Simulation summary

Calculations on La₂PtAl₃ (space group R3̄m) with DFT-PBEsol yield a bulk modulus B of 90 GPa.
With DFT-PBEsol, we obtain for SrLiSi (space group P6₃/mmc) a bulk modulus B of 36 GPa.
Calculations on K₂GaYO₄ (space group P2/m) with DFT-PBEsol yield a bulk modulus B of 98 GPa.
With MACE-MPA-0 (machine-learned potential), we obtain for CaMg₂Pt₂ (space group I4/mmm) a bulk modulus B of 75 GPa.
Calculations on Cs₂Au₂Zn₂TeSe₃ (space group Cm) with PET-MAD-S 1.6 (machine-learned potential) yield a bulk modulus B of 20 GPa.
Calculations on Sc₂Se₃ (space group R3̄c) with PET-MAD-S 1.6 (machine-learned potential) yield a bulk modulus B of 70 GPa.
Calculations on Pb₄Cd₂Se₅Te (space group P3̄m1) with DFT-PBEsol yield a bulk modulus B of 57 GPa.
Calculations on SrCu₃Ga (space group I4mm) with MACE-MPA-0 (machine-learned potential) yield a bulk modulus B of 53 GPa.
With PET-OMat-S (machine-learned potential), we obtain for Cs2CdSnCl6 (space group Fm-3m) a bulk modulus B of 27 GPa.
Calculations on CdAlSbSe (space group R3m) with DFT-PBEsol yield a bulk modulus B of 52 GPa.
Calculations on Ti₂CoAl₃ (space group P4/mmm) with HISS yield a bulk modulus B of 143 GPa.
With HSE06+D3(BJ), we obtain for VCdBr₄ (space group C2/m) a bulk modulus B of 26 GPa.
Calculations on BaAu₂InSn (space group I4̄m2) with PET-MAD-S 1.6 (machine-learned potential) yield a bulk modulus B of 61 GPa.
With PBEsol+D3, we obtain for Sr₄BiTe₂Br (space group I4/mmm) a bulk modulus B of 34 GPa.
With EAM (force field), we obtain for AlZr₂Au₃ (space group P4/mmm) a bulk modulus B of 111 GPa.
With HSE03, we obtain for ordered PbSi₀.₅Ge₁.₅ (space group P3m1) a bulk modulus B of 50 GPa.